Calculated properties

Formula & Symmetry & Functional & Result & expt. \\
\hline
iridium(IV) selenide (IrSe$_{2}$) & No. 62 & HSE06 & calculated smallest direct band-gap energy E$_{g}$,dir 1.01 eV; calculated band gap in the presence of spin-orbit coupling 0.68 eV; calculated smallest same-k valence-to-conduction gap with SOC 0.97 eV & optical gap = 1.0 eV (300 K, direct, approximate) \\
MgZn$_{6}$V$_{12}$O$_{24}$ & No. 1 & r²SCAN+U & calculated smallest direct band-gap energy E$_{g}$,dir 0.92 eV & - \\
C22H24N2O6 & P-1 & HSE06 & calculated smallest direct band-gap energy E$_{g}$,dir 2.64 eV; calculated band gap in the presence of spin-orbit coupling 2.26 eV & - \\
K$_{2}$SnTeO$_{6}$ & No. 146 & HSE06 & calculated smallest direct band-gap energy E$_{g}$,dir 4.51 eV; calculated band gap in the presence of spin-orbit coupling 4.39 eV; calculated smallest same-k valence-to-conduction gap with SOC 4.51 eV & - \\